According to r²SCAN, Tb2Pd2In in P4/mbm, tetragonal has a formation energy from the elements of -0.9 eV atom⁻¹.

According to r2SCAN+rVV10, AuInCrTe3 in Cmcm, orthorhombic has a formation energy from the elements of -0.3 eV atom⁻¹.

At the r²SCAN level, SrMg2MnSe4 in Cmcm, orthorhombic shows a formation energy from the elements of -1.5 eV atom⁻¹.

According to r²SCAN, La4RhSn in C2/c has a formation energy from the elements of -0.6 eV atom⁻¹.

At the r²SCAN level, SrPd3Si2 in P6/mmm, hexagonal shows a formation energy from the elements of -0.7 eV atom⁻¹.

According to r2SCAN+rVV10, Cd2PCl in I-42d has a formation energy from the elements of -0.6 eV atom⁻¹.

According to r²SCAN, CaZrTeO6 in P312, trigonal has a formation energy from the elements of -2.5 eV atom⁻¹.

At the r²SCAN level, Zr6PdTe2 in P-62m shows a formation energy from the elements of -0.7 eV atom⁻¹.

According to r²SCAN, Re2P5 in P-1, triclinic has a formation energy from the elements of -0.4 eV atom⁻¹.

According to r²SCAN, Ba2AuIn3Al4 in P-4m2 has a formation energy from the elements of -0.4 eV atom⁻¹.

According to r²SCAN, SrPtIn3 in I4mm, tetragonal has a formation energy from the elements of -0.7 eV atom⁻¹.

According to r2SCAN+rVV10, PuI2Cl6 in C2/c, monoclinic has a formation energy from the elements of -1.2 eV atom⁻¹.

According to r²SCAN, YPt4Ga2Al in R-3m, rhombohedral has a formation energy from the elements of -1.0 eV atom⁻¹.

According to r²SCAN, Ti5Ta2Pd in Fmm2, orthorhombic has a formation energy from the elements of -0.1 eV atom⁻¹.

At the r²SCAN level, Sr2CoIn3 in P63/mmc, hexagonal shows a formation energy from the elements of -0.3 eV atom⁻¹.

According to r²SCAN, Co2Ni2Ir5 in C2/m, monoclinic has a formation energy from the elements of 0.1 eV atom⁻¹.

At the r²SCAN level, Tb4RhIn in F-43m, cubic shows a formation energy from the elements of -0.6 eV atom⁻¹.

At the r²SCAN level, BaZrPt in P4/nmm shows a formation energy from the elements of -0.8 eV atom⁻¹.

According to r2SCAN+rVV10, C4H6S3 in P21/c, monoclinic has a formation energy from the elements of 0.0 eV atom⁻¹.

According to r²SCAN, AgPH2S4 in P1, triclinic has a formation energy from the elements of -0.2 eV atom⁻¹.

According to r²SCAN, La3AuIn2 in P4/mmm has a formation energy from the elements of -0.7 eV atom⁻¹.

According to r²SCAN, Sc4FeIn3 in P4/mmm has a formation energy from the elements of -0.4 eV atom⁻¹.

According to r²SCAN, MoCo5Ga4 in P4/mmm, tetragonal has a formation energy from the elements of -0.1 eV atom⁻¹.

At the r²SCAN level, CaPd5In7 in Imm2 shows a formation energy from the elements of -0.5 eV atom⁻¹.